MgCdCuInSe4 (Cm); DFT-PBEsol; heat of formation: -0.62 eV atom⁻¹
AgCu2PS4 (Pmn21); DFT (LDA); average volume per atom: 17.6 Å³ per atom